DFT results

AlGaN2 (P3m1), P3m1 order with 38% unlike pairs by PET-MAD-S 1.6+D3(BJ) (machine-learned potential) -> energy relative to the P3m1 order with 25% unlike pairs -0.164 meV/atom